Formula & Symmetry & Case & Functional & Remark & Energy of formation [eV/atom] \\
\hline
Cd3SSeTe & Cm & Cm atomic arrangement with 57% mixed pairs & GGA-PBE & - & -0.55 \\
Y2GaInN4 & Cm & - & LDA & doubtful: it includes the strain energy of another functional's geometry & -1.05 \\
InGa3N3As & Amm2 & - & GGA-PBE & - & -0.13 \\
Ti2Ni2InP & R3m & - & LDA & - & -0.62 \\
BiSb3SeTe5 & Cm & - & SevenNet-0+D3(BJ) (machine-learned potential) & - & -0.19 \\
InBAl2N4 & P-42m & - & GGA-PBE & - & -0.67 \\
Pb2TiNbO6 & Amm2 & - & GGA-PBEsol & - & -2.22 \\
HfTaV2Si4 & Pmmm & - & r²SCAN & doubtful: it includes the strain energy of another functional's geometry & -0.27 \\
ordered WS0.75Se1.25 & Cm & Cm atomic arrangement with 45% mixed pairs & PBE+D3(BJ) & - & -0.70 \\
ordered Al2Sn0.5Si0.5O5 & Amm2 & - & PBE+D3(BJ) & doubtful: it includes the strain energy of another functional's geometry & -2.64 \\
ScAgOS & I-4m2 & - & SevenNet-0 (machine-learned potential) & - & -1.42 \\
AgNaBeF4 & P63 & - & GGA-PBEsol & - & -2.34 \\